Task: estimate the r2SCAN+rVV10 result for RuZn7Hg24Se32 (Fmm2).
Answer: maximum on-site magnetic moment 0.92 μ_B, Js 0.00 T, abs((N_↑ − N_↓)/(N_↑ + N_↓)) at EF 0.00 % and E(lowest non-FM order) − E(FM) -11 meV per magnetic atom

Q: What does r2SCAN+rVV10 give for CoCe2Sb4 (P-4m2)?
A: The maximum on-site magnetic moment is 1.46 μ_B, the Js is 0.00 T, the abs((N_↑ − N_↓)/(N_↑ + N_↓)) at EF is 0.00 % and the E(lowest non-FM order) − E(FM) is -26 meV per magnetic atom.

Task: estimate the r²SCAN result for Co3Pb5Ge (C2/m).
Answer: maximum on-site magnetic moment 1.13 μ_B, Js 0.12 T, abs((N_↑ − N_↓)/(N_↑ + N_↓)) at EF 85 % and E(lowest non-FM order) − E(FM) 36 meV per magnetic atom

Task: estimate the r2SCAN+rVV10 result for ZrFeSi (Pnma).
Answer: maximum on-site magnetic moment 2.32 μ_B, Js 0.51 T and abs((N_↑ − N_↓)/(N_↑ + N_↓)) at EF 50 %

Task: estimate the r2SCAN+U result for Ti7Cr8GaF48 (I4/mmm) (remark: the magnetic order is undecided).
Answer: maximum on-site magnetic moment 3.08 μ_B, Js 0.37 T, abs((N_↑ − N_↓)/(N_↑ + N_↓)) at EF 100 % and E(lowest non-FM order) − E(FM) 0.0 meV per magnetic atom

Q: What does r²SCAN give for Ni12FeSi3 (P4/mmm) (remark: the magnetic order is undecided)?
A: The maximum on-site magnetic moment is 3.24 μ_B, the Js is 0.45 T, the abs((N_↑ − N_↓)/(N_↑ + N_↓)) at EF is 55 % and the E(lowest non-FM order) − E(FM) is 2 meV per magnetic atom.

Q: What does r²SCAN give for Rh6VTi5 (P4/mmm)?
A: The maximum on-site magnetic moment is 1.86 μ_B, the Js is 0.00 T, the abs((N_↑ − N_↓)/(N_↑ + N_↓)) at EF is 0.00 % and the E(lowest non-FM order) − E(FM) is -32 meV per magnetic atom.

Q: What does r²SCAN give for Zr2C (dizirconium carbide) (P-3m1)?
A: The maximum on-site magnetic moment is 0.08 μ_B, the Js is 0.00 T, the abs((N_↑ − N_↓)/(N_↑ + N_↓)) at EF is 0.00 % and the E(lowest non-FM order) − E(FM) is -12.6 meV per magnetic atom.

Task: estimate the r²SCAN result for Sc2Sb (P4/nmm) (remark: the magnetic order is undecided).
Answer: maximum on-site magnetic moment 0.32 μ_B, Js 0.07 T, abs((N_↑ − N_↓)/(N_↑ + N_↓)) at EF 11 % and E(lowest non-FM order) − E(FM) 2 meV per magnetic atom

Q: What does r2SCAN+U give for Fe2Na4K2O5 (P42/mnm)?
A: The maximum on-site magnetic moment is 3.18 μ_B, the Js is 0.00 T and the E(lowest non-FM order) − E(FM) is -85 meV per magnetic atom.

Q: What does r2SCAN+rVV10 give for Tl16Hg7OsTe16 (P1)?
A: The maximum on-site magnetic moment is 1.04 μ_B, the Js is 0.00 T and the E(lowest non-FM order) − E(FM) is -9 meV per magnetic atom.

Task: estimate the r2SCAN+rVV10 result for A15 V3Ge (remark: the magnetic order is undecided).
Answer: maximum on-site magnetic moment 0.12 μ_B, Js 0.11 T, abs((N_↑ − N_↓)/(N_↑ + N_↓)) at EF 33 % and E(lowest non-FM order) − E(FM) 1 meV per magnetic atom

Q: What does r²SCAN give for Fe7Ta6 (R-3m)?
A: The maximum on-site magnetic moment is 2.60 μ_B, the Js is 0.00 T, the abs((N_↑ − N_↓)/(N_↑ + N_↓)) at EF is 0.00 % and the E(lowest non-FM order) − E(FM) is -16 meV per magnetic atom.

Task: estimate the HSE06 result for In2V2O7 (Fd-3m).
Answer: maximum on-site magnetic moment 0.81 μ_B, Js 0.20 T and E(lowest non-FM order) − E(FM) 2 meV per magnetic atom

Task: estimate the r²SCAN result for Pb7Rb24SbF48 (P1) (remark: the magnetic order is undecided).
Answer: maximum on-site magnetic moment 0.17 μ_B, Js 0.01 T and E(lowest non-FM order) − E(FM) -1 meV per magnetic atom

Q: What does r²SCAN give for Ga2Co3Mn3 (Pmmm) (remark: the magnetic order is undecided)?
A: The maximum on-site magnetic moment is 3.55 μ_B, the Js is 1.74 T, the abs((N_↑ − N_↓)/(N_↑ + N_↓)) at EF is 24 % and the E(lowest non-FM order) − E(FM) is 2 meV per magnetic atom.